{"formula": "L1₂-ordered AgPd3", "xc": "r2SCAN meta-GGA", "remark": "doubtful: it includes the strain energy of another functional's geometry", "energy of mixing from Ag and Pd in the Fm-3m structure [meV/atom]": -31.26}
{"formula": "L10 AgPd", "sg": "P4/mmm", "xc": "r2SCAN meta-GGA", "remark": "doubtful: it includes the strain energy of another functional's geometry", "energy of mixing from Ag and Pd in the Fm-3m structure [meV/atom]": -65.26}